Simulation summary

| compound | space group | case | method | result |
|---|---|---|---|---|
| tetragonal InZrN2 | P4/mmm, No. 123 | - | r2SCAN+rVV10 | density of states within about 0.2 eV of the Fermi energy 0.275 states/eV per atom; average vF 8.045 10⁵ m/s |
| tetragonal NiRhCu6 | P4/mmm, No. 123 | - | DFT-r2SCAN | density of states within about 0.2 eV of the Fermi energy 0.703 states/eV per atom |
| orthorhombic Hf3InC | Cmcm, No. 63 | - | DFT-PBEsol | density of states within about 0.2 eV of the Fermi energy 0.554 states/eV per atom |
| tetragonal BaPd2Sb2 | I4/mmm, No. 139 | +2.4% uniaxial strain along [100] | HSEsol | density of states within about 0.2 eV of the Fermi energy 0.361 states/eV per atom |
| tetragonal La2Ni2In | P4/mbm, No. 127 | - | DFT-r2SCAN | density of states within about 0.2 eV of the Fermi energy 0.662 states/eV per atom |
| cubic Sr6Al2O | Fm-3m, No. 225 | on the lattice of Sr6In2O | DFT-HSE06 | density of states within about 0.2 eV of the Fermi energy 1.031 states/eV per atom |
| hexagonal CaAuBi | P63mc, No. 186 | +1.5% biaxial strain in the (0001) plane | DFT-HSE06 | density of states within about 0.2 eV of the Fermi energy 0.042 states/eV per atom |
| monoclinic Ru2Hf2C3 | C2/m, No. 12 | - | rMS-RPBEl | density of states within about 0.2 eV of the Fermi energy 0.492 states/eV per atom |
| Ga3AlN2As2 | Pm | +2% biaxial strain in the (001) plane, other dimensions held | DFT-r2SCAN | density of states within about 0.2 eV of the Fermi energy 0.020 states/eV per atom; strain energy 9.431 meV/atom; direction-averaged in-plane stress σip (positive for tension) 4.488 GPa |
| Nb3W2 | C2/m | on the lattice of V3W2 | optB88-vdW | density of states within about 0.2 eV of the Fermi energy 0.488 states/eV per atom |
| cubic TiMo3 | Fm-3m, No. 225 | +2% biaxial strain in the (111) plane | DFT-PBEsol | density of states within about 0.2 eV of the Fermi energy 0.791 states/eV per atom; average vF 5.645 10⁵ m/s; strain energy 10.45 meV/atom; direction-averaged in-plane stress σip (positive for tension) 5.864 GPa |
| hexagonal Y3Ir2AgIn3 | P-62m, No. 189 | - | DFT-HSE06 | density of states within about 0.2 eV of the Fermi energy 0.477 states/eV per atom |
| orthorhombic Ba2RuPdZn | Imm2, No. 44 | - | WC | density of states within about 0.2 eV of the Fermi energy 0.546 states/eV per atom |
| Ta2Co3Al3 | P4mm | - | DFT-PBEsol | density of states within about 0.2 eV of the Fermi energy 0.672 states/eV per atom |
| hexagonal BaRh3Cd2 | P6/mmm, No. 191 | - | AM05 | density of states within about 0.2 eV of the Fermi energy 1.271 states/eV per atom |
| VW7 | P4/mmm | - | DFT-PBEsol | density of states within about 0.2 eV of the Fermi energy 0.382 states/eV per atom; modulus of rigidity (Hill average) 147.3 GPa; isotropic Young's modulus in the Voigt–Reuss–Hill (VRH) scheme 381.5 GPa; elastic modulus C11 496.5 GPa; elastic modulus C12 235.4 GPa; elastic modulus C13 197.3 GPa |